DFT results

## Sr2Pb2HoCu3O8 [P4/mmm]
r2SCAN+U results
average Bader volume of Sr: 16.4 Å^3
average Bader volume of Pb: 22.1 Å^3
average Bader volume of Ho: 12.3 Å^3
average Bader volume of Cu: 11.4 Å^3
average Bader volume of O: 13.1 Å^3

## C3BiH9 [P-1]
r2SCAN+rVV10 results
1s-projected electron count per H site in the occupied bands: 0.7
centroid of the occupied H 1s PDOS (E_VBM = 0): -5.65 eV

## Am2AtBr3 [P63mc]
r2SCAN+rVV10 results
E above hull: 74 meV/atom
density ρ: 6.97 g/cc
E_form (SOC): -1.737 eV per atom

## gamma-eucryptite (LiAlSiO4)
HSE06 results
calculated E_gap: 7.04 eV

## Sc3Pd4Zn [R-3m]
r²SCAN results
Fermi-level density of states: 0.57 per eV per atom

## Y2AtCl2 [C2/m]
r2SCAN+rVV10 results
electric field gradient V_zz at At: 25.9 ×10²¹ V/m²
η_Q(At): 0.04

## Mg2IrZn [Cmcm]
r²SCAN results
nearest-neighbour Zn–Zn distance: 2.42 Å
first-neighbor distance r(Ir–Zn): 2.49 Å
first-neighbor distance r(Mg–Ir): 2.69 Å

## Ti3Ge2 [P4/mbm]
r²SCAN results
product of resistivity and electron mean free path along the least favourable axis: 25.4 ×10⁻¹⁶ Ω m²

## RhAg2Zn3 [Cmmm]
r²SCAN results
average Bader volume of Rh: 17.1 Å^3
average Bader volume of Ag: 17.3 Å^3
average Bader volume of Zn: 12.3 Å^3

## Hf5O2N5 [C2/m]
r²SCAN results
fraction of daylight transmitted by a 10-nm-thick film: 74 %
width of the hyperbolic region: 0.95 eV
mean imaginary part of the interband dielectric function from 800 to 2500 nm: 2.1

## Ca2MgN2 [P21/c]
r²SCAN results
[101] hole mass: 0.61 m0
m_h* along b: 5.4 m0
[10−1] hole mass: 5.4 m0

## CoBr2·2H2O [C2/m]
r2SCAN+U+rVV10 results
c-axis hole effective mass: 0.38 m0
m_h* normal to the bc plane: 31 m0